Calculated properties

r²SCAN+rVV10 with PBEsol's Born charges and ε∞ gives perovskite KTaO3 ((111) film at -2% biaxial strain, space group R-3m, pseudocubic axes a ≤ b ≤ c, single domain at 0 K and fixed strain) (remark: this method missed its lab check; the soft mode is very sensitive to the pseudopotentials) a lowest principal static permittivity of 95.7, a middle principal static permittivity of 95.7 and a highest principal static permittivity of 139.

r2SCAN gives C on Si's site next to Sc on Si's site in 4H-SiC (P63mc) (in its lowest form at each charge) (remark: not checked against measurements) a relaxation volume (charge +1, Fermi level at the valence band top) of -0.1 Å³, a relaxation volume (charge +1, Fermi level at the conduction band bottom) of 0.3 Å³, a slope of the formation energy with tensile biaxial strain in the (001) plane (charge +1, Fermi level at the valence band top) of -73 meV/%, a slope of the formation energy with tensile strain under uniaxial stress along [100] (charge +1, Fermi level at the valence band top, minimum over orientations) of -54 meV/% and a slope of the formation energy with tensile strain under uniaxial stress along [100] (charge +1, Fermi level at the valence band top, maximum over orientations) of 11 meV/%.

r2SCAN gives an O atom (bonded to 2 In and 1 Ga at 1.84 to 2.18 Å) in amorphous oxide with a metal composition of In:Ga:Zn = 2:1:2 (defect-free, melt-quenched sample 5) (remark: such values missed their lab check; a learned potential made the glass) a quadrupole coupling C_Q of ¹⁷O of 4.86 MHz and a field-gradient asymmetry η of 0.69.

PBEsol predicts that the Sigma 3 (111)[1-10] symmetric tilt GB in fcc silver (uniaxial strain along the GB normal at 0 K with no lateral strain, 12-site bicrystal supercell, shortest dimension 2.9 Å, 14 Å between GBs, E_cut = 450 eV, zero strain at the clean bicrystal length, positive in tension) has a normal stress (at 0% strain) of -0.6 GPa, a normal stress (at 3% strain) of 4.2 GPa, a normal stress (at 6% strain) of 8.1 GPa, a normal stress (at 9% strain) of 11.0 GPa, a normal stress (at 12% strain) of 13.3 GPa and a normal stress (at 15% strain) of 14.8 GPa.

DD-PBE0 on HSE06 geometries predicts that the hydrogen–lanthanum complex (H_i–La_Zr) in ZrSiO4 (I41/amd) (charge -1, spin 1/2, about C1 symmetry, nucleus: Zr with 8 O at 2.15 to 2.36 Å, with the most spin) (remark: not checked against measurements; this charge is never the stable one) has a quadrupole coupling eQVzz/h of ⁹¹Zr of -47.6 MHz.

r²SCAN ΔSCF on r²SCAN+rVV10 geometries predicts that a C atom (bonded to 3 H and C; one of 2 alike) of intact adsorbed AlMe2(OiPr) on F–Si(100)(2×1) with one Si–F bond per dimer atom (surface concentration Γ = 0.85 nm⁻²) (remark: its lab check passed, but had no case like this; at best metastable, as a reacted form is lower) has a core-level C 1s binding energy (from the vacuum level of the adsorbate-free surface, calibrated to one measured line) of 290.84 eV.

r2SCAN predicts that an interstitial titanium atom (Ti_i) in NbN (P-6m2) has a Bader charge of Ti of 1.22 e, a magnetic moment of Ti of 0 μB, a relaxation volume of 26.0 Å³, a shortest Ti-N distance of 1.91 Å and a shortest Ti-Nb distance of 2.24 Å.

ωB97M-V/C-PCM//B3LYP-D4 gives Si–O bond cleavage in SiF3-OSiH3 (a cluster model of SiO2) by H3PO4 together with H3O⁺ in aqueous solution (3 additional explicit water molecules, 1 M preassociated etchant, associative pathway) (remark: this method missed its lab check; the change with temperature is unreliable; rough, as its top isn't a saddle) a log10 of the Eyring rate per bond in s⁻¹ (80 °C, 1 mol/L of preassociated etchant) of -0.1 and a log10 of the Eyring rate per bond in s⁻¹ (160 °C, 1 mol/L of preassociated etchant) of 0.5.